* Cd₂PtCa [Pnma]: DFT-r2SCAN Pt 5d orbital occupancy per atom 9.5, occupied Pt 5d band center relative to the Fermi level -3.04 eV, Cd 4d orbital occupancy per atom 10, occupied Cd 4d band center relative to the Fermi level -9.07 eV